First-principles data

Formula, Symmetry, Method, Result
CsTlMgBr4, P21/m, r²SCAN+rVV10, mean Bader atomic volume of cesium 39.8 Å3; mean Bader atomic volume of thallium 32.0 Å3; mean Bader atomic volume of magnesium 6.2 Å3; mean Bader atomic volume of bromine 41.9 Å3
La4ScTe5, I4/mmm, r²SCAN+rVV10, 450 nm reflectance 21 %; 550 nm reflectance 17 %; 633 nm reflectance 18 %; 650 nm reflectance 19 %
thortveitite-type Ca2As2O7, -, HSE06 hybrid DFT, theoretical bandgap 5.7 eV
Hf2ON2, P1, r2SCAN meta-GGA, "hafnium 5d occupation number per atom 1.9; hafnium 5d band centre (filled states only, valence band top at zero) -3.39 eV; oxygen 2p occupation number per atom 5.0; oxygen 2p band centre (filled states only, valence band top at zero) -4.17 eV; nitrogen 2p occupation number per atom 4.2; nitrogen 2p band centre (filled states only, valence band top at zero) -2.24 eV"